Simulation summary

Compound & Symmetry & System & Theory & Remark & Elastic strain energy [meV atom⁻¹] & Average in-plane normal stress (+ tensile, − compressive) [GPa] \\
\hline
Ce2SnS5 & Pbam & (100) biaxial strain, ε = -0.5% & CHGNet 0.3.0 (machine-learned potential) & doubtful: it relaxed to a cell whose proportions differ from the given one's by over 8% & 0.295 & -0.408 \\